clean Co(0001), surface Co atom (bonded to 9 Co, and to 2 C of the adsorbate; 0.1 Å above the adsorbate-free surface's top heavy atom) beside intact adsorbed aniline, areal coverage of 1.19 per square nanometer
functional: RPBE ΔSCF on r²SCAN+rVV10 geometries
remark: its lab check passed, but had no case like this; its calibration, in a metal, may not carry over; about the mean of a spin-split line
Co 2p3/2 core-level binding energy relative to EF (calibrated against one experimental peak): 778.17 eV